Task: estimate the r2SCAN+rVV10 result for CsCuScTe3 in P21/m.
Answer: calculated band gap 0.00 eV